Computed values

1. scandium-doped wurtzite AlN (16.7% of cation sites), (0001) film at -3% biaxial strain, one quasi-random Al40Sc8N48 cell, lowest unconstrained path found for polarization reversal in 48 formula units: r²SCAN+rVV10 volume per cation site at the transition state 21.76 Å3, axial ratio c/a at the transition state 1.712, calculated electronic band gap (at the transition state) 4.0 eV
2. the gas-phase ion-pair formation e⁻ + SbO(OH)2 → Sb(OH)2⁺ + O⁻ + e⁻: CCSD(T)//ωB97X-D3(BJ) (remark: not checked against measurements) thermodynamic threshold energy at 0 K 9.22 eV
3. Si–N bond-breaking reaction of SiF3-N(SiH3)2 (a cluster representing silicon nitride) with HF and H3PO4 in water, 3 further explicit waters, etchant at 1 mol/L, its parts already together, associative path: LC-ωPBE-D3(BJ)/SMD//B3LYP-D4 (remark: this method missed its lab check; ωB97M-V's Si-N barriers are far below those from measured etch rates) effective activation Gibbs energy at 25 °C (maximum rise above the lowest preceding minimum, reactants and off-path minima included) 51.4 kJ mol⁻¹, decadic logarithm of the Eyring–Polanyi rate per bond in s⁻¹ at 25 °C with the pre-formed etchant complex at 1 mol dm⁻³ 3.8
4. lanthanum- and antimony-doped TiO2 anatase (1 La and 1 Sb in place of titanium in 8 formula units), lowest arrangement found, stress-free, space group P1: r²SCAN+rVV10 (remark: not checked against measurements) O-projected weight of the valence band edge 0.91, Ti-projected weight of the valence band edge 0.08, Ti contribution to the conduction band minimum 0.97